Calculated properties

Formula & Symmetry & System & Method & Remark & Result \\
\hline
AgGaOS & P21/c, #14 & - & HLE17 & - & electron band mass 0.36 mₑ \\
NbRh & P21/m & (010) surface, 9.1 Å film & HSE03 & doubtful: it includes the strain energy of another functional's geometry & specific surface energy 2.5 J/m2 \\
WSe3 & Cmcm & - & GFN1-xTB (tight binding) & - & electronic DOS in a window of about ±0.4 eV centered on the Fermi energy 0.382 states/eV per atom; maximum zone-centre vibrational frequency of the computational cell 383.8 cm^-1 \\
Ti2In5 & P4/mbm, #127 & titanium-site vanadium, substituted fraction x = 1/8 & r2SCAN meta-GGA & - & substitution energy 0.9 eV \\